Within DFT (r2SCAN), Sn4Pd3Sr2Ge in P-4m2 is found to have a density of states at the Fermi energy of 0.38 per eV per atom.
Within DFT (r2SCAN), ScNb4Mn5 in P4/mmm is found to have an EFG tensor eigenvalue V_zz for Sc of -1.37 ×10²¹ V/m², an EFG asymmetry (Sc) of 0.00, an unsigned quadrupole coupling constant (QCC) of Sc of 7.30 MHz and a frequency of the uppermost Sc NQR line of 1.56 MHz.
Within DFT (r2SCAN), ordered Mg2PtIn0.5Ga0.5 in P-6m2 is found to have a resistivity × MFP, worst axis of 25.6 ×10⁻¹⁶ Ω m².
ZnMg2Sc2 in I4/mmm was studied in DFT (r2SCAN), where its ε_1 at 633 nm equals -9.4 and its ε″(633 nm) equals 18.
RhLaSi2 in P21/m was studied in DFT (r2SCAN), where its V/N equals 19.1 Å^3/atom.
Sn2NaF5 in P42/nbc was studied in DFT (r2SCAN), where its mean Bader atomic volume of sodium equals 7.9 Å3, its mean Bader atomic volume of tin equals 27.0 Å3 and its mean Bader atomic volume of fluorine equals 15.1 Å3.
VBr2Cl in Cmcm was studied in r2SCAN+U+rVV10, where its electron effective mass along the a axis equals 5.7 mₑ, its effective electron mass in the b direction equals 6.8 mₑ and its electron effective mass along c equals 15 mₑ.
NpCoTlS3 in Cmcm was studied in DFT (r2SCAN), where its density of states effective mass for electrons equals 7.2 mₑ, its N_C (300 K) equals 4.8e+20 cm⁻³, its energy separation to the next conduction band of the same spin equals 0.00 eV, its hole eff. mass equals 4.0 mₑ, its hole DOS mass m_dh equals 5.3 mₑ and its effective density of states in the valence band at 300 K equals 3.1e+20 cm⁻³.
Zn4AsNBr2 in I-4 was studied in hybrid DFT (HSE06), where its calculated minimum direct band gap equals 2.26 eV and its calculated E_g (with SOC) equals 2.18 eV.
Within DFT (r2SCAN), SnPdSrGe2 in I4mm is found to have a CIELAB lightness L* of 76, a CIE a* of 1, a CIELAB yellow-blue coordinate b* of 0.00 and a chroma C* of 1.
Within r2SCAN+rVV10, chalcopyrite CdGeAs2 in I-42d is found to have an average net Bader charge per Cd atom of 0.55 e, an average net Bader charge per Ge atom of 0.54 e and an average net Bader charge per As atom of -0.55 e.
Y6NbO12 in R-3 was studied in DFT (r2SCAN), where its electron band mass equals 6.60 mₑ.
Within r2SCAN+rVV10, TiC2N6H12F6 in C2/m is found to have a V/N of 9.3 Å^3/atom.
Within DFT (r2SCAN), AgZnPO4 in I-4 is found to have an electron effective mass in the ab plane of 0.44 mₑ and an electron effective mass along c of 0.46 mₑ.
Within r2SCAN+rVV10 shifted to the HSE06 gap, K3CeSm3S8 in R-3m (remark: 4f levels left out) is found to have a calculated excess of the optical onset over the energy gap of 0.28 eV, a lowest photon energy with direct absorption coefficient α_dir ≥ 10 μm⁻¹ of 3.16 eV, a 589 nm absorption coefficient due to k-conserving transitions of 0.00 per μm and an ideal PCE at 0.5 μm absorber thickness (direct transitions only) of 6.8 %.
Within DFT (r2SCAN), AlZnTiZr in P4mm is found to have an unscreened Drude ħω_p of 3.83 eV, a minimum principal-axis bare plasma energy ħω_p,min of 2.54 eV, a lowest volume plasmon energy E_p of 15.94 eV, a −ε_1/ε_2 at 633 nm of 0.04, an opaque-surface solar absorptance α_sol of 42 % and a visible transmittance T_vis at a film thickness of 10 nm of 26 %.